Sc2CoIn [P4/mmm, #123], V_Sc^{0}, in the scandium-rich limit by DFT (r2SCAN) → formation energy 2.47 eV
Nb2P4O15 [P21], O vacancy, site 2a at 0.48 0.77 0.72 by r2SCAN with HSE06 band edges (remark: further charges may be stable) → unpaired electrons (charge +2) 0.00, unpaired electrons (charge +1) 1, unpaired electrons (charge 0) 0.00
Cs2SiAs2 [Ibam, #72], (010) surface, Cs-terminated, with As beneath, from the bulk band edges by r2SCAN+rVV10 → electron affinity 0.74 eV
Mo3Cr2MnB4 [Amm2, #38], (113) surface, terminated by half a layer of Cr, with MoB2 beneath by DFT (r2SCAN) → work function 4.39 eV